First-principles data

Calculations on B_C (site 1 of 2) in Si₄C₃Ge (space group Amm2) (16.7% B doping) with r²SCAN yield a unit-cell edge length a of 3.202 Å, a unit-cell parameter b of 6.693 Å, a unit-cell parameter c of 9.638 Å, a ⟨dNN⟩ (dopant site, 4-fold coordination) of 1.990 Å and a lattice volume change on a per-atom basis of 2.429 %.

Calculations on Ga_Sn in SnPtSe₄ (space group P3̄m1) (substituted fraction x = 1/4) with rVV10 yield a unit-cell edge length a of 3.872 Å, a unit-cell parameter c of 10.87 Å, a ⟨dNN⟩ (dopant site, 6-fold coordination) of 2.678 Å and a lattice volume change on a per-atom basis of -2.786 %.

With PBE+D3(BJ), we obtain for Cd_Ga (next to 1 Ga and 3 Se) in Ga₂SeS (space group P6̄m2) (substituted fraction x = 1/16) a unit-cell edge length a of 3.727 Å, a unit-cell parameter c of 15.33 Å, a ⟨dNN⟩ (dopant site, 4-fold coordination) of 2.574 Å and a lattice volume change on a per-atom basis of -0.274 %.

Calculations on CuSnAs2 (space group I-42d) with PBE yield a unit-cell edge length a of 5.824 Å, a unit-cell parameter c of 11.67 Å, a density of 5.575 g/cm3, a ⟨dNN⟩ of 2.460 Å and a minimum nearest-neighbour distance of 2.390 Å.

With rVV10, we obtain for Sn₂PtS₃Se₃ (space group Cm) a unit-cell edge length a of 19.64 Å, a unit-cell parameter b of 3.789 Å, a unit-cell parameter c of 5.728 Å, a density of 5.966 g/cm3, a ⟨dNN⟩ of 2.576 Å and a conventional unit cell angle β of 90.27 °.

Calculations on Sb substituting for W (site 1 of 4) in W2S3Se (space group Pmm2) (12.5% Sb) with PBE+D3(BJ) yield a unit-cell edge length a of 3.270 Å, a unit-cell parameter b of 12.17 Å, a unit-cell parameter c of 5.661 Å, a ⟨dNN⟩ (dopant site, 6-fold coordination) of 2.546 Å and a lattice volume change on a per-atom basis of 4.080 %.

With PBEsol, we obtain for N_O (site 4 of 4) in YScSi₂O₇ (space group C2) (14.3% N doping) a unit-cell edge length a of 6.645 Å, a unit-cell parameter b of 8.860 Å, a unit-cell parameter c of 4.741 Å, an average distance from the impurity site to its closest neighbour of 1.711 Å and a lattice volume change on a per-atom basis of 2.772 %.

Calculations on WMoTe4 (space group P-6m2) with rev-vdW-DF2 yield a unit-cell edge length a of 3.535 Å and a unit-cell parameter c of 14.08 Å.